First-principles data

orthorhombic Pr2Co3CuB4 (space group C222)
functional: DFT-PBEsol
D_calc: 7.744 g/cc
mean NN distance: 2.151 Å
lattice parameter a: 4.959 Å
unit cell dimension b: 9.855 Å
c-axis length: 4.962 Å
mean interatomic distance between cobalt and its 4 nearest neighbouring atoms: 1.988 Å

tetragonal CaCuAl (space group I4/mmm)
functional: AM05
electronic DOS in a window of about ±0.2 eV centered on the Fermi energy: 0.353 states/eV per atom